DFT results

| Crystal | Symmetry | Case | Method | Volume [A^3/atom] |
|---|---|---|---|---|
| ordered GeSe<sub>0.5</sub>Te<sub>0.5</sub> | #160 | -1.5% uniaxial strain parallel to [1-100] | LDA | 24.7 |
| Ga2AlP2As | I-4m2 | -1.5% biaxial strain in the (001) plane | GFN1-xTB (tight binding) | 22.1 |